First-principles data

S/W(211) (single adatom) / RPBE (remark: the same calculation in r2SCAN+rVV10 missed its lab check on barriers) / activation energy for adatom hopping along the easiest direction: 0.427 eV / ΔE_hop, second easiest direction: 0.519 eV